First-principles data

| crystal | space group | theory | remark | formation enthalpy [eV atom⁻¹] |
|---|---|---|---|---|
| CaScGa | P63/mmc, No. 194 | LDA | doubtful: it includes the strain energy of another functional's geometry | -0.39 |